First-principles data

LDA against the same mixture run on orthorhombic Rh₄As [No. 65], compare: mixture finished: LDA energy relative to the mixture of competing phases = 201 meV atom⁻¹